First-principles data

| compound | method | remark | migration barrier of the pair of substitutional Zn and a vacancy on Rh sites (along [1-10]) [eV] | migration barrier of the pair of substitutional Zn and a vacancy on Rh sites (along [11-1]) [eV] | migration barrier of the Zn interstitial or interstitialcy (along [1-10]) [eV] |
|---|---|---|---|---|---|
| diffusion of Zn within the plane of the Σ3 (112)/[1-10] symmetric tilt GB of FCC Rh | RPBE | the same calculation in r2SCAN missed its lab check | 0.94 | 0.96 | 0.80 |